DFT results

[PBEsol] monoclinic GeZr2O6 (C2): mean electron mass = 0.70 m_e